DFT results

Ba3Cu4P4 (space group P-3m1), Zr substituting for Ba (site 2 of 2), 1 in 9; AM05; density of states N(E) averaged over approximately EF ± 0.4 eV: 0.364 states/eV per atom
Sc4AsP2S (space group Cmmm); r2SCAN+SOC (remark: doubtful: it includes the strain energy of another functional's geometry); mixing energy relative to Sc4As3S and Sc4P3S in the Cmmm structure: 7.902 meV/atom
Au8In (space group C2/m), (100) surface, 17.2 Å film; GAM (remark: doubtful: it includes the strain energy of another functional's geometry); E_surf: 0.71 J/m²
Cs2RbAg3As2 (space group R-3m); DFT-LDA; theoretical band gap: 1.30 eV
Fe2Pt3 (space group Fdd2); PET-OMat-S (machine-learned potential); isotropic shear modulus μ (Hill approximation): 37.75 GPa; Young's modulus E in the Hill approximation: 106.6 GPa; polycrystalline Poisson's ratio ν (Hill average): 0.411; aggregate compressional wave velocity VP: 3.980 km/s; speed of sound (shear waves, polycrystal): 1.543 km/s; θD^el: 213.1 K
LiLaSn2 (space group Cmcm); r2SCAN meta-GGA; unit-cell parameter a: 4.626 Å; unit cell dimension b: 19.26 Å; cell length c: 4.546 Å; mass density: 6.287 g/cm3; mean NN distance: 2.816 Å; min. internuclear distance: 2.556 Å
Hg2NbF6 (space group P-31m), (10-10) surface, 4.3 Å thick film; DFT (PBEsol); E_surf: 0.28 J/m²
K2HfNbO6 (space group Fm-3m); HISS; density of states N(E) averaged over approximately EF ± 0.4 eV: 0.385 states/eV per atom
Cd5Hg3Te8 (space group P-4); vdW-DF3-opt1; E_f: -0.25 eV/atom
Pd3Bi2S2 (space group I2_13), neutral missing Bi atom (v_Bi), calculated in a cell of 28 atoms; r2SCAN meta-GGA; average outward relaxation of the first-neighbor shell around the defect: 0.267 Å; largest displacement of a host atom: 0.270 Å
Ca2ZnNAs (space group P4/mmm), P substitutional on As (P_As), x_P = 25%; r2SCAN meta-GGA; unit-cell parameter a: 4.857 Å; cell length c: 3.889 Å; average nearest-neighbor distance at the 12-coordinate dopant site: 3.215 Å; atomic volume change ΔΩ/Ω0: -0.761 %
LiLa2FeO6 (space group R-3); TPSS (remark: not the ground state); highest spin moment of any atom: 2.307 μ_B